DFT results

* CrZrF₆ (I4/mmm): r2SCAN+U+rVV10 mean atomic volume 17 Å^3/atom
* NiV₃S₆ (P1): DFT-r2SCAN mean atomic volume 17 Å^3/atom